DFT results

At the r2SCAN+rVV10 level, C18H16N6 (P2_1/c, #14) shows a ΔH_f of 0.0 eV/atom. According to r2SCAN+rVV10, MgGa2Se4 (magnesium gallium selenide) (R-3m, #166) has a distance to the convex hull of 11 meV/atom, a crystal binding energy relative to isolated atoms of 3.58 eV/atom and a crystal density of 4.74 g/cm3.